Simulation summary

r2SCAN meta-GGA gives RuScSn₂ (space group Pbam) a volume per atom of 19.9 Å³/atom.
PBEsol+DMFT at 600 K with J = 0.32 eV and a fixed double counting predicts that Ni₂Sn₂V (space group P2₁/c) (j: 0.32, double counting: fixed, bands: pbesol, kelvin: 600) has a magnetic-ion share of the DMFT DOS at the gap edge where that share is smaller (0 if gapless or if a wide band sets the gap) of 0.00 %.